Calculations on the (110) surface of Pb2SSe (space group P4/nmm) (12.3 Å film) with HSE06 yield an average distance from each atom to its closest neighbor of 2.754 Å, a slab thickness between the outermost nuclei of 9.101 Å and a closest atom–atom distance of 2.674 Å. Calculations on the (110) face of tetragonal HfTa₃WC₅ (space group No. 107) (8.9 Å film) with r²SCAN yield an average distance from each atom to its closest neighbor of 2.131 Å, a slab thickness between the outermost nuclei of 6.870 Å and a closest atom–atom distance of 1.969 Å. Calculations on the (0001) face of hexagonal MoPt₃Pd₃ (space group No. 176) (4.5 Å film) with r²SCAN yield an average distance from each atom to its closest neighbor of 2.634 Å, a slab thickness between the outermost nuclei of 2.378 Å and a closest atom–atom distance of 2.558 Å. Calculations on the (11-20) surface of CaNbO3 (space group R3c) (5.6 Å film) with r²SCAN yield an average distance from each atom to its closest neighbor of 1.982 Å, a slab thickness between the outermost nuclei of 4.784 Å and a closest atom–atom distance of 1.851 Å. With r²SCAN, we obtain for the (101̄0) face of trigonal Zr₆CN₂ (space group No. 162) (4.9 Å film) an average distance from each atom to its closest neighbor of 2.130 Å, a slab thickness between the outermost nuclei of 3.215 Å and a closest atom–atom distance of 2.072 Å. Calculations on the (112̄0) face of hexagonal BaGa (space group No. 194) (8.4 Å film) with r²SCAN yield an average distance from each atom to its closest neighbor of 2.976 Å, a slab thickness between the outermost nuclei of 5.651 Å and a closest atom–atom distance of 2.559 Å. Calculations on the (001) face of tetragonal Au₅Cu₄ (space group No. 139) (3.6 Å film) with r²SCAN yield an average distance from each atom to its closest neighbor of 2.526 Å, a slab thickness between the outermost nuclei of 1.867 Å and a closest atom–atom distance of 2.383 Å. With r²SCAN, we obtain for the (100) surface of FeAsO4 (space group Pmn21) (5.8 Å film) (remark: not the ground state) an average distance from each atom to its closest neighbor of 1.737 Å, a slab thickness between the outermost nuclei of 5.389 Å and a closest atom–atom distance of 1.674 Å.